(101)-oriented alpha-cristobalite SiO$_2$ with 4.9 Q3 Si-OH surface sites per nm², band of the bend of OH bonded to Si (mixed with the Si-O stretch of OH bonded to Si; motion of the slab's own bonds; the lower in wavenumber of 2 such; one mode per cell) at the reacting site after the step O-SiMe3* + [AlMe2(OiPr)]2 → O-Al2Me3(OiPr)2* + SiMe4 (earlier: SiMe3(NMe2) binds at O-H and loses NMe2 as HNMe2), cell area 1.6 nm² by PBEsol (remark: such values missed their lab check in r2SCAN+rVV10; the product may have lower forms) => harmonic wavenumber 869 cm-1